DFT results

At the PBEsol on r2SCAN+rVV10 geometries level, a short-circuited TiN(111)/Hf0.5Zr0.5O2(001)/TiN(111) capacitor with a polar Pca2_1 film and Ti-terminated electrodes (8 cation planes thick, ordered alloy, rock-salt TiN strained to fit the film, single domain, polarization counted from cubic fluorite, with Sn in place of all the outermost cations at its top interface, at the top electrode) (remark: the same calculation in r2SCAN+rVV10 missed its lab check; an interface reacted; includes any change in the interface's bonding) shows an electron barrier with polarization pointing away from the electrode minus that with it pointing toward the electrode of 0.74 eV.
According to LDA on r2SCAN+rVV10 geometries, a shorted capacitor of polar (Pca21) ZrO2 (001) between W(110) electrodes (8 cation planes thick, bcc W strained to fit the film, abrupt single-domain model, polarization counted from cubic fluorite, with 1/2 O added for each outermost cation at its top interface, at the top electrode) (remark: the same calculation in r2SCAN+rVV10 missed its lab check; includes any change in the interface's bonding) has an electron barrier with polarization pointing away from the electrode minus that with it pointing toward the electrode of 0.22 eV.
According to r2SCAN+rVV10, a wurtzite Al0.67Sc0.33N(0001) thin-film capacitor with its top and bottom Mo(110) electrodes shorted together (8 cation planes thick, ordered alloy with zigzag chains of the rarer cation, bcc Mo strained to fit the film, single domain, with Mg in place of all the outermost cations at its top interface, at the top electrode) (remark: this method missed its lab check; an interface reacted; includes any change in the interface's bonding) has an electron barrier with polarization pointing away from the electrode minus that with it pointing toward the electrode of 0.67 eV and an effective screening length λ_eff of 0.028 Å.